Computed values

Q: What does DFT-HSE06 give for MnRu2Sb [Fm-3m]?
A: The computed bandgap is 0.00 eV.

As measured, TeO2 (P41212) has an optical gap of 3.5 eV.
Task: estimate the HISS result for gamma-TeO$_2$.
Answer: computed bandgap 4.85 eV